First-principles data

OsRuB4 [Pmm2]
functional: vdW-DF
theoretical bandgap: 0.0 eV

(11-20)-oriented Al5PAs3Sb surface [R3m], 4.1 Å thick
functional: PET-MAD-S 1.6+D3(BJ) (machine-learned potential)
E_surf: 0.7 J/m2

Ti2Ag [I4/mmm], neutral Ti vacancy, periodic cell with 27 atoms
functional: PBE
average DOS within approximately ±0.4 eV of the Fermi level: 0.860 states/eV per atom

AlGaO3 [R32], neutral Al vacancy, periodic cell with 40 atoms
functional: PBEsol
net magnetic moment of the simulation cell (spin only): 3 μB
max. atomic spin moment m_s: 0.323 μB

CoNiSi4 [P4/mmm], neutral Co-on-Si antisite, 24-atom cell
functional: PBEsol
remark: doubtful
net magnetic moment of the simulation cell (spin only): 1.787 μB

MgCd4STe4 [Cm]
functional: r2SCAN
cell volume per atom: 33 Å³/atom

WSiGe [Pmmn], Zr on the W site (next to 6 Ge and 4 Si), 1/8 substitution
functional: PBE
a-axis lattice constant: 3.300 Å
lattice constant b: 8.150 Å
unit cell dimension c: 6.640 Å
average of the 10 shortest interatomic distances from the doping site: 2.761 Å
change in average atomic volume: 2.303 %

Fe2Ni [I4/mmm]
functional: PBE
average DOS within approximately ±0.2 eV of the Fermi level: 0.802 states/eV per atom
Fermi-surface average of v_F: 3.615 10⁵ m/s
spin polarization near the Fermi level: -36.03 %
max. atomic spin moment m_s: 2.505 μB